r2SCAN run on (111)-oriented fcc Cu/fcc Rh bimetallic interface, listed from the bottom up, coherent, strained by up to 3.1%, close-packed rows parallel (remark: an idealized interface) finished: σ_Bader(Cu, bottom) = 1.5 e/nm², net Bader charge per unit area of the upper Rh = -1.5 e/nm²